First-principles data

| Formula | Case | Method | Remark | Result |
|---|---|---|---|---|
| β-Si<sub>3</sub>N<sub>4</sub>(0001) with 6.0 × 10¹⁴ OH/cm² and 6.0 × 10¹⁴ NH/cm² | etch step (*N)2(*NH)Si(OH) + H2O(g) → (*N)(*NH)Si(OH)2 + *NH (H2O breaking the Si-N back bond (to *N), with a neighbouring group of the surface as the proton's relay), lateral cell size: 1.50 nm² | r2SCAN+rVV10 | one edge is a state of the slab's back; the surface is metastable, as it has a lower form | highest occupied level of the slab (before the step, relative to vacuum) -6.62 eV; lowest unoccupied level of the slab (before the step, relative to vacuum) -1.99 eV |
| (100) silicon with a 2×1 dimer reconstruction and every dimer atom singly H-terminated | etch step (*Si)2(*SiH)Si• + CF3I(g) → (*Si)2(*SiH)SiI + CF3(g) (the dangling bond taking I from CF3I), lateral cell size: 1.18 nm² | r2SCAN+rVV10 | its k-points omit Γ, so the gap may be too wide | highest occupied level of the slab (before the step, relative to vacuum) -5.10 eV; lowest unoccupied level of the slab (before the step, relative to vacuum) -3.97 eV; highest occupied level of the slab (after the step, with any gaseous product gone, relative to vacuum) -5.44 eV; lowest unoccupied level of the slab (after the step, with any gaseous product gone, relative to vacuum) -3.76 eV |
| α-cristobalite SiO<sub>2</sub>(101) slab with 4.9 single Si–OH groups per square nanometer of surface | reaction OH* + EtOH → OEt* + H2O (surface group's replacement), computational cell spanning 1.63 nm^2 | r2SCAN+rVV10 | - | highest occupied level of the slab (after the step, with any gaseous product gone, relative to vacuum) -7.57 eV; lowest unoccupied level of the slab (after the step, with any gaseous product gone, relative to vacuum) -1.32 eV; change in the cell's outward dipole (after the step, with any gaseous product gone, from the surface before the step) 0.23 e Å |
| bare GaN(10-10) | etch step CCl4(g) → CCl3 (on 2 Ga) + Cl (on 1 Ga), where the CCl3 is held only through its Cl, with no bond from its C to the surface (CCl4 breaking its C-Cl bond), 0.99 nm² cell | r2SCAN+rVV10 | - | highest occupied level of the slab (before the step, relative to vacuum) -5.87 eV; lowest unoccupied level of the slab (before the step, relative to vacuum) -3.95 eV |
| bare AlN (10-10) surface | reaction Zn(C2H5)2(g) → ZnC2H5* + C2H5* (dissociative adsorption; ZnC2H5 goes to the N atom and C2H5 to the Al atom) at two bonded surface atoms (bare Al and bare N), computational cell spanning 1.23 nm^2 | r2SCAN+rVV10 | its k-points omit Γ, so the gap may be too wide | highest occupied level of the slab (before the step, relative to vacuum) -5.84 eV; lowest unoccupied level of the slab (before the step, relative to vacuum) -2.41 eV |
| slab of Ge(110) whose top-layer atoms are each capped with one F | etch step (*Ge)(*GeF)2GeF + HF(g) → (*GeF)2GeF2 + *GeH (HF breaking the Ge-Ge back bond), lateral cell size: 1.36 nm² | r2SCAN+rVV10 | its k-points omit Γ, so the gap may be too wide | highest occupied level of the slab (before the step, relative to vacuum) -7.59 eV; lowest unoccupied level of the slab (before the step, relative to vacuum) -5.52 eV |